{"compound": "the reaction SiH2Cl* → SiH2* + Cl* on Mo(321)", "method": "r²SCAN+rVV10//rev-vdW-DF2", "remark": "the same calculation in rev-vdW-DF2 missed its lab check; further bonds break past the saddle", "reaction barrier measured from the adsorbed reactant [eV]": 0.19}
{"compound": "NH₂NH(ads) → NHNH(ads) + H(ads) on Ru(0001) at a F precoverage of 9.8 nm⁻²", "system": "surface cell area 1.02 nm²", "method": "RPBE//rev-vdW-DF2", "reaction barrier measured from the adsorbed reactant [eV]": 1.96, "ETS − E(separately adsorbed products) [eV]": 0.89, "ΔΔE_TS (covered − clean, each vs. gas phase) [eV]": 0.28}